First-principles data

compound	symmetry	theory	remark	result
Sc3In2N5	I4/mmm	DFT-LDA	-	Hill shear modulus 134.7 GPa; Hill Young's modulus E$_{H}$ 333.5 GPa; C11 418.2 GPa; C12 96.53 GPa; C13 132.3 GPa
Sn$_{9}$Si	I-4, #82	MACE-MPA-0 (machine-learned potential)	-	Hill shear modulus 11.85 GPa; Hill Young's modulus E$_{H}$ 32.17 GPa; C11 51.63 GPa; C12 29.77 GPa; C13 31.58 GPa; C33 50.01 GPa
Ba$_{2}$MgInAl$_{6}$	C222, #21	PET-OMat-S (machine-learned potential)	-	Hill shear modulus 30.51 GPa; Hill Young's modulus E$_{H}$ 74.57 GPa; max. Γ phonon freq. (computed cell) 306.6 cm-1; formation energy referenced to the I-4m2 phases of BaMgAl$_{3}$ and BaInAl$_{3}$ -5.475 meV/atom; Poisson's ratio (Voigt–Reuss–Hill average) 0.222; v$_{L}$ (polycrystal) 4.757 km s⁻¹
GaAl$_{2}$P$_{2}$As	Imm2, #44	r2SCAN meta-GGA	-	Hill shear modulus 50.88 GPa; Hill Young's modulus E$_{H}$ 127.2 GPa; Poisson's ratio (Voigt–Reuss–Hill average) 0.250; empirically estimated Vickers hardness 7.683 GPa; v$_{L}$ (polycrystal) 6.702 km s⁻¹
Al$_{2}$GaN$_{2}$As	P3m1, #156	PET-OMat-S (machine-learned potential)	-	Hill shear modulus 46.62 GPa; Hill Young's modulus E$_{H}$ 123.4 GPa; C11 167.4 GPa; C12 67.43 GPa; C13 93.51 GPa; C33 223.8 GPa
YCo$_{2}$Sn	Fm-3m, #225	HSE06 hybrid DFT	doubtful	Hill shear modulus 49.37 GPa; Hill Young's modulus E$_{H}$ 125.3 GPa; C11 159.8 GPa; C12 47.30 GPa; C13 63.38 GPa; C33 144.9 GPa
GaAl$_{4}$BAs$_{6}$	Cm, #8	PET-MAD-S 1.6 (machine-learned potential)	-	Hill shear modulus 46.49 GPa; Hill Young's modulus E$_{H}$ 115.5 GPa; Poisson's ratio (Voigt–Reuss–Hill average) 0.242; empirically estimated Vickers hardness 7.021 GPa; v$_{L}$ (polycrystal) 5.736 km s⁻¹; polycrystalline transverse sound velocity 3.347 km s⁻¹
Sn$_{2}$As$_{2}$STe$_{4}$	P-3m1, #164	DFT-LDA	-	Hill shear modulus 30.75 GPa; Hill Young's modulus E$_{H}$ 76.06 GPa; C11 100.4 GPa; C12 26.63 GPa; C13 33.66 GPa
Nb2Pd3Pt3	C222	PET-MAD-S 1.6 (machine-learned potential)	-	Hill shear modulus 80.11 GPa; Hill Young's modulus E$_{H}$ 211.9 GPa; max. Γ phonon freq. (computed cell) 207.7 cm-1; formation energy referenced to the I4/mmm phases of NbPd$_{3}$ and NbPt$_{3}$ -1.912 meV/atom; Poisson's ratio (Voigt–Reuss–Hill average) 0.323; v$_{L}$ (polycrystal) 4.581 km s⁻¹
Sc$_{4}$Sb$_{3}$S	Cmmm, #65	MACE-MPA-0 (machine-learned potential)	-	Hill shear modulus 42.13 GPa; Hill Young's modulus E$_{H}$ 103.6 GPa; Poisson's ratio (Voigt–Reuss–Hill average) 0.230; v$_{L}$ (polycrystal) 4.877 km s⁻¹; polycrystalline transverse sound velocity 2.889 km s⁻¹; elastic-constant Debye temperature T$_{D}$ 331.5 K
RhPt$_{5}$	Cmmm, #65	MACE-MPA-0 (machine-learned potential)	-	Hill shear modulus 64.94 GPa; Hill Young's modulus E$_{H}$ 179.1 GPa; Poisson's ratio (Voigt–Reuss–Hill average) 0.379; v$_{L}$ (polycrystal) 4.150 km s⁻¹; polycrystalline transverse sound velocity 1.833 km s⁻¹; elastic-constant Debye temperature T$_{D}$ 247.3 K
Zr$_{2}$CB	Pmma, #51	SevenNet-0 (machine-learned potential)	-	Hill shear modulus 87.73 GPa; Hill Young's modulus E$_{H}$ 226.6 GPa; Poisson's ratio (Voigt–Reuss–Hill average) 0.292; v$_{L}$ (polycrystal) 6.977 km s⁻¹; polycrystalline transverse sound velocity 3.784 km s⁻¹; elastic-constant Debye temperature T$_{D}$ 522.7 K
GaAl$_{3}$N$_{4}$	Pm, #6	PET-OMAD-S (machine-learned potential)	-	Hill shear modulus 109.7 GPa; Hill Young's modulus E$_{H}$ 276.2 GPa; Poisson's ratio (Voigt–Reuss–Hill average) 0.260; empirically estimated Vickers hardness 16.56 GPa; v$_{L}$ (polycrystal) 9.177 km s⁻¹; polycrystalline transverse sound velocity 5.229 km s⁻¹
ScAlPAs	P3m1	MACE-MPA-0 (machine-learned potential)	-	Hill shear modulus 15.31 GPa; Hill Young's modulus E$_{H}$ 42.64 GPa; C11 92.35 GPa; C12 49.27 GPa; C13 54.72 GPa; C33 93.40 GPa
Hg$_{3}$In$_{3}$As$_{2}$PSe$_{3}$	Cm, #8	DFT (PBEsol)	-	Hill shear modulus 20.76 GPa; Hill Young's modulus E$_{H}$ 55.30 GPa; max. Γ phonon freq. (computed cell) 311.4 cm-1; formation energy referenced to the R3m phases of HgInAsSe and HgInPSe 0.115 meV/atom; Poisson's ratio (Voigt–Reuss–Hill average) 0.332; v$_{L}$ (polycrystal) 3.496 km s⁻¹
BaCo$_{2}$B$_{2}$	I4/mmm, #139	MACE-MPA-0 (machine-learned potential)	-	Hill shear modulus 47.68 GPa; Hill Young's modulus E$_{H}$ 118.6 GPa; C11 184.1 GPa; C12 17.13 GPa; C13 39.54 GPa; C33 134.8 GPa
CsCdP	P-6m2, #187	DFT (PBEsol)	-	Hill shear modulus 19.08 GPa; Hill Young's modulus E$_{H}$ 47.68 GPa; C11 83.11 GPa; C12 32.60 GPa; C13 8.66 GPa
Ti$_{4}$AuAg	P4/mmm, #123	EAM (force field)	doubtful: it relaxed to a cell whose proportions differ from the given one's by over 8%	Hill shear modulus 28.41 GPa; Hill Young's modulus E$_{H}$ 78.11 GPa; C11 161.0 GPa; C12 57.46 GPa; C13 93.33 GPa; C33 125.3 GPa
WRuCoPt	Pmmm, #47	PET-OMat-S (machine-learned potential)	-	Hill shear modulus 144.6 GPa; Hill Young's modulus E$_{H}$ 366.5 GPa; Poisson's ratio (Voigt–Reuss–Hill average) 0.267; v$_{L}$ (polycrystal) 5.315 km s⁻¹; polycrystalline transverse sound velocity 2.995 km s⁻¹; elastic-constant Debye temperature T$_{D}$ 412.8 K
In$_{3}$BNP$_{3}$	Cm, #8	MACE-MPA-0 (machine-learned potential)	-	Hill shear modulus 18.69 GPa; Hill Young's modulus E$_{H}$ 49.24 GPa; max. Γ phonon freq. (computed cell) 749.9 cm-1; Poisson's ratio (Voigt–Reuss–Hill average) 0.317; v$_{L}$ (polycrystal) 3.836 km s⁻¹; polycrystalline transverse sound velocity 1.985 km s⁻¹
Cs$_{3}$RbNa$_{4}$Se$_{2}$Te$_{2}$	I4mm, #107	PET-MAD-S 1.6 (machine-learned potential)	-	Hill shear modulus 9.59 GPa; Hill Young's modulus E$_{H}$ 24.39 GPa; max. Γ phonon freq. (computed cell) 203.6 cm-1; formation energy referenced to the P4mm phases of Rb$_{2}$Na$_{2}$SeTe and Cs$_{2}$Na$_{2}$SeTe 0.936 meV/atom; Poisson's ratio (Voigt–Reuss–Hill average) 0.271; v$_{L}$ (polycrystal) 2.834 km s⁻¹
InGaAlP$_{3}$	Cm, #8	PET-OMAD-S+D3(BJ) (machine-learned potential)	-	Hill shear modulus 36.91 GPa; Hill Young's modulus E$_{H}$ 96.05 GPa; Poisson's ratio (Voigt–Reuss–Hill average) 0.301; empirically estimated Vickers hardness 5.573 GPa; v$_{L}$ (polycrystal) 5.721 km s⁻¹; polycrystalline transverse sound velocity 3.052 km s⁻¹
NaCdSb	P4/nmm, #129	DFT (PBEsol)	-	Hill shear modulus 12.55 GPa; Hill Young's modulus E$_{H}$ 33.12 GPa; C11 68.42 GPa; C12 9.90 GPa; C13 17.62 GPa
Sc$_{2}$P	P4/nmm, #129	PET-MAD-S 1.6 (machine-learned potential)	-	Hill shear modulus 67.11 GPa; Hill Young's modulus E$_{H}$ 164.0 GPa; C11 158.9 GPa; C12 65.15 GPa; C13 50.60 GPa; C33 244.6 GPa
Ga$_{2}$TeSe	Pm, #6	PET-OMAD-S+D3(BJ) (machine-learned potential)	-	Hill shear modulus 20.56 GPa; Hill Young's modulus E$_{H}$ 51.61 GPa; max. Γ phonon freq. (computed cell) 295.4 cm-1; formation energy referenced to the R3m phases of GaSe and GaTe 14.23 meV/atom; Poisson's ratio (Voigt–Reuss–Hill average) 0.255
In$_{2}$SbAlAs$_{4}$	R3m, #160	PET-OMAD-S (machine-learned potential)	-	Hill shear modulus 11.93 GPa; Hill Young's modulus E$_{H}$ 33.08 GPa; C11 71.25 GPa; C12 55.91 GPa; C13 33.33 GPa; C33 60.81 GPa
Sr$_{4}$BiAs	Cmcm, #63	PET-OMAD-S (machine-learned potential)	-	Hill shear modulus 20.20 GPa; Hill Young's modulus E$_{H}$ 48.84 GPa; Poisson's ratio (Voigt–Reuss–Hill average) 0.209; v$_{L}$ (polycrystal) 3.298 km s⁻¹; polycrystalline transverse sound velocity 2.001 km s⁻¹; elastic-constant Debye temperature T$_{D}$ 201.7 K
BaLaTe$_{2}$	R-3m, #166	SevenNet-0 (machine-learned potential)	-	Hill shear modulus 13.30 GPa; Hill Young's modulus E$_{H}$ 35.69 GPa; C11 55.70 GPa; C12 26.37 GPa; C13 32.12 GPa; C33 44.99 GPa
In$_{3}$GaSb$_{4}$	P-43m, #215	BEEF-vdW	-	Hill shear modulus 19.32 GPa; Hill Young's modulus E$_{H}$ 48.98 GPa; C11 52.95 GPa; C12 26.29 GPa; C44 24.77 GPa; Poisson's ratio (Voigt–Reuss–Hill average) 0.268
Rb$_{2}$K$_{2}$BeAs$_{2}$	R-3m, #166	PET-OMAD-S (machine-learned potential)	-	Hill shear modulus 5.49 GPa; Hill Young's modulus E$_{H}$ 14.72 GPa; C11 26.17 GPa; C12 10.32 GPa; C13 7.58 GPa; C33 36.58 GPa
Ga$_{4}$AlBN$_{2}$As$_{4}$	Cm, #8	PET-OMat-S (machine-learned potential)	-	Hill shear modulus 46.43 GPa; Hill Young's modulus E$_{H}$ 117.8 GPa; max. Γ phonon freq. (computed cell) 604.0 cm-1; formation energy referenced to the P3m1 phases of Ga$_{2}$AlNAs$_{2}$ and Ga$_{2}$BNAs$_{2}$ 17.78 meV/atom; Poisson's ratio (Voigt–Reuss–Hill average) 0.269; empirically estimated Vickers hardness 7.011 GPa
Y$_{2}$AgPt$_{5}$P$_{2}$	I4mm, #107	PET-MAD-S 1.6 (machine-learned potential)	-	Hill shear modulus 55.29 GPa; Hill Young's modulus E$_{H}$ 147.0 GPa; max. Γ phonon freq. (computed cell) 424.5 cm-1; formation energy referenced to the P4mm phases of YPt$_{3}$P and YAg$_{3}$P 70.49 meV/atom; Poisson's ratio (Voigt–Reuss–Hill average) 0.329; v$_{L}$ (polycrystal) 4.178 km s⁻¹